Simulation summary

- ZnFeB4C16N16 [P-3m1]: r2SCAN+rVV10 bulk modulus 20 GPa